First-principles data

At the r2SCAN+rVV10 level, Ba₆Sb₂AsSe (P2₁/c, no. 14) shows a net spin magnetisation including spin-orbit coupling of 0.96 μB per formula unit.
At the HSE06 level, PdCr6S8 (R-3) shows a computed minimum direct band gap of 0.86 eV.
At the r2SCAN+rVV10 level, LiPbPaS4 (Imma) shows a lithium electric field gradient (V_zz) of 0.045 ×10²¹ V/m², a quadrupole asymmetry parameter for lithium of 0.05, an unsigned quadrupole coupling constant (QCC) of Li of 0.043 MHz, a highest pure quadrupole resonance frequency of lithium of 0.022 MHz, a lead electric field gradient (V_zz) of 5.09 ×10²¹ V/m² and a quadrupole asymmetry parameter for lead of 0.32.
At the r2SCAN+U+rVV10 level, Cs2WI2Cl4 (I4/mmm) shows a NN W–Cl separation of 2.39 Å, a NN W–I separation of 2.80 Å and a NN Cs–Cl separation of 3.77 Å.